DFT results

- InGaZnO4 (amorphous), O atom (bonded to 1 In, 1 Ga and 2 Zn; 2.43 Å from the defect) at interstitial H (charge -1; as H on metal; nearest metals Zn at 1.7 Å, In at 1.9 Å, Zn at 2.6 Å, Zn at 3.4 Å and Ga at 3.4 Å): HSE06 on r²SCAN geometries (remark: such values missed their lab check; a learned potential made the glass; usually not the lowest form at this charge) C_Q (e²qQ/h) of ¹⁷O -2.07 MHz